1. CeIr2Ge2(100) surface (P4/nmm, tetragonal), 6.3 Å thick film: DFT-PBEsol (remark: doubtful: the cell's symmetry or starting geometry may have kept it from a lower structure) magnetization M 0.13 μ_B/atom
2. MnNiSTe (R3m, rhombohedral), 2D form, 3L: DFT-r2SCAN (remark: doubtful) magnetization M 0.89 μ_B/atom
3. Fe2Rh8PtAuGa4 (I4/mmm, tetragonal): WC magnetization M 0.49 μ_B/atom
4. scheelite-type europium(II) molybdate(001) surface, 5.8 Å thick film: DFT-PBEsol magnetization M 1.17 μ_B/atom
5. Rb2ReCl6 (Fm-3m), (111) surface, 17.2 Å film: DFT-PBEsol (remark: not the ground state) magnetization M 0.33 μ_B/atom
6. Pt4NiAu (P4/mmm, tetragonal): WC (remark: doubtful) magnetization M 0.27 μ_B/atom
7. TiMn2Ga5 (I4/mmm, tetragonal): HISS magnetization M 0.80 μ_B/atom
8. NaGdSe2(11-20) surface (R-3m, rhombohedral), 6.2 Å thick film: DFT-r2SCAN magnetization M 1.75 μ_B/atom
9. Cu2ZnO4 (Fd-3m, cubic): MN15-L magnetization M 0.57 μ_B/atom
10. Mn3Fe3Ni4 (P4/mmm), (110) surface, 3.5 Å film: DFT-HSE06 magnetization M 2.60 μ_B/atom
11. MgMnTe2 (P-4m2, tetragonal): PBEsol+U+SOC (remark: not the ground state) magnetization M 1.25 μ_B/atom
12. rubidium trichloromanganate (RbMnCl3) (P4/mbm, tetragonal): DFT-HSE06 (remark: not the ground state) magnetization M 1.00 μ_B/atom